mBEEF run on 3R-tungsten disulphide (space group R3m, rhombohedral), at 1.5 GPa finished: theoretical direct gap Eg,dir = 1.911 eV; vs measured: WS2 (3R, R3m) at ambient pressure: smallest direct gap = 2.06 eV (77 K, A exciton transition energy, exciton binding not added)
hybrid DFT (HSE06) run on RbKHgTe (rubidium potassium mercury telluride) (space group F-43m, cubic) finished: theoretical direct gap Eg,dir = 2.473 eV
hybrid DFT (HSE06) run on Mg2CdHg4S7 (space group R3m), +1.5% biaxial strain in the (0001) plane finished: theoretical direct gap Eg,dir = 1.067 eV, total energy per atom referenced to zero strain = 3.612 meV atom⁻¹, half-trace of the in-plane stress tensor (compression negative) = 1.540 GPa
AK13 run on S4 Se1 Te1 Zn6 (space group Cm, monoclinic) finished: theoretical direct gap Eg,dir = 3.107 eV
DFT (PBEsol) run on AlLuO3 (aluminum lutetium oxide) (space group P-6m2, hexagonal) finished: theoretical direct gap Eg,dir = 2.680 eV
HSEsol run on SnCdTe2 (tin cadmium telluride) (space group P3m1, trigonal) finished: theoretical direct gap Eg,dir = 0.377 eV
hybrid DFT (HSE06) run on NaScSeTe (space group I212121) finished: theoretical direct gap Eg,dir = 3.047 eV
ωB97X run on C6 Si5 Ti1 (space group P3m1, trigonal) finished: theoretical direct gap Eg,dir = 6.445 eV
DD-RSH-CAM run on Ag2 P1 Rb1 S4 (space group I-42m, tetragonal) finished: theoretical direct gap Eg,dir = 3.486 eV
DFT (r2SCAN) run on Al2 As2 In3 P3 (space group R3m, rhombohedral) finished: theoretical direct gap Eg,dir = 1.146 eV
DFT (r2SCAN) run on Bi1 Ge2 Nb1 O6 (space group R3, rhombohedral) finished: theoretical direct gap Eg,dir = 2.408 eV
HISS run on Ba2H3Cl (space group P-3m1) finished: theoretical direct gap Eg,dir = 3.854 eV
hybrid DFT (HSE06) run on Zn3MoO6 (zinc molybdenum oxide) (space group R3, rhombohedral), +1% biaxial strain in the (0001) plane finished: theoretical direct gap Eg,dir = 3.273 eV
BEEF-vdW run on F8 K1 Rb1 Sb2 (space group C2, monoclinic) finished: theoretical direct gap Eg,dir = 4.446 eV
hybrid DFT (HSE06) run on aluminium monoxycarbide (Al2CO) (space group R-3m, rhombohedral), +3% biaxial strain in the (11-20) plane finished: theoretical direct gap Eg,dir = 1.345 eV, total energy per atom referenced to zero strain = 22.68 meV atom⁻¹, half-trace of the in-plane stress tensor (compression negative) = 11.50 GPa
GW (G0W0@r2SCAN) run on gamma-indium(II) selenide (space group R3m, rhombohedral), +3.38% shear strain between [1-100] and [11-20] finished: theoretical direct gap Eg,dir = 1.421 eV; vs measured: unstrained InSe (rhombohedral, R3m): smallest direct gap = 1.35 eV
hybrid DFT (HSE06) run on As1 Ca2 Cu2 P1 (space group P-6m2, hexagonal), -1.6% uniaxial strain along [1-100] (remark: doubtful) finished: theoretical direct gap Eg,dir = 1.277 eV
mTASK run on Rb2ZrCl2Br4 (space group C2/m), on the lattice of Rb2TiCl2Br4 finished: theoretical direct gap Eg,dir = 4.138 eV
revTPSS run on Zr2HfS2Se4 (space group P3m1), on the lattice of Zr2PtS2Se4 finished: theoretical direct gap Eg,dir = 0.979 eV
HSE12 run on SnPtS4 (tin platinum sulfide) (space group Imma, orthorhombic) finished: theoretical direct gap Eg,dir = 2.279 eV
hybrid DFT (HSE06) run on CuAuCdGeTe4 (space group I-4), on the lattice of CuAuCdSiTe4 finished: theoretical direct gap Eg,dir = 0.408 eV
hybrid DFT (HSE06) run on Ga2 S1 Se2 (space group Imm2, orthorhombic), +1% biaxial strain in the (001) plane finished: theoretical direct gap Eg,dir = 2.440 eV
GW (G0W0@HSE06) run on Sr2IrH5 (space group I4mm), +2.4% uniaxial strain along [001] finished: theoretical direct gap Eg,dir = 1.937 eV
TPSSh run on Ca2LaTaSe6 (calcium lanthanum tantalum selenide) (space group R-3, rhombohedral) finished: theoretical direct gap Eg,dir = 1.304 eV